First-principles data

hydroxylated monoclinic ZrO2(-111), with 4.5 bridging OH per nm², carrying the product of O-H* + Ru(EtCp)(NC4H4) → O-Ru(EtCp)* + pyrrole, H2 adsorbed, cell footprint 1.33 nm²
functional: r²SCAN+rVV10
remark: the precursor's own reaction is doubtful
nearest-neighbor distance from the molecule's H to surface Zr: 2.68 angstrom
Bader charge of the adsorbate: 0.00 e